First-principles data

* In2Li2SrP2 (R-3m), fixed Na2Li2SrP2 cell: DFT-r2SCAN DOS near E_F (about ±0.2 eV) 0.338 states/eV per atom
* MgPt2Al (P4/mmm): MS-PBEl DOS near E_F (about ±0.2 eV) 0.262 states/eV per atom, Fermi-surface average of v_F 7.906 10⁵ m/s
* NbRuCoIr (F-43m): AM05+SOC DOS near E_F (about ±0.2 eV) 1.889 states/eV per atom, maximum local spin moment 1.015 μ_B, maximum absolute site-resolved orbital moment m_orb 0.095 μ_B
* AuSn2Bi (R-3m): DFT-PBEsol DOS near E_F (about ±0.2 eV) 0.492 states/eV per atom, Fermi-surface average of v_F 8.896 10⁵ m/s, ΔE relative to P21/m 85.57 meV per atom
* FeNiCu2 (I-4m2), on the lattice of FePtCu2: TASK DOS near E_F (about ±0.2 eV) 0.515 states/eV per atom, Fermi-surface average of v_F 4.107 10⁵ m/s, DOS spin polarization near E_F -47.50 %, maximum local spin moment 3.429 μ_B
* Ni3AgSb2Bi (Cm), +1.5% [001] uniaxial strain: MS0 DOS near E_F (about ±0.2 eV) 0.436 states/eV per atom
* A15 V3Si (Pm-3n), +0.75% shear deformation between [110] and [001]: DFT-PBEsol DOS near E_F (about ±0.2 eV) 1.519 states/eV per atom, strain energy 0.129 meV per atom, shear stress 0.490 GPa
* Rh3Ir5 (I-4m2): DFT-r2SCAN DOS near E_F (about ±0.2 eV) 1.022 states/eV per atom
* Pd2AuTe6 (P-31m), ε_biax = +2.4% in the (0001) plane, all other strains zero: r²SCAN-L DOS near E_F (about ±0.2 eV) 0.561 states/eV per atom
* InSH (P-6m2): TM DOS near E_F (about ±0.2 eV) 0.277 states/eV per atom, Fermi-surface average of v_F 5.019 10⁵ m/s
* Zr3TiNb2Ge4 (Amm2), +2.25% shear strain between [001] and [010]: BEEF-vdW DOS near E_F (about ±0.2 eV) 0.488 states/eV per atom
* Hf6AlGaN (P3m1), fixed Hf6InGaN cell: HISS DOS near E_F (about ±0.2 eV) 0.595 states/eV per atom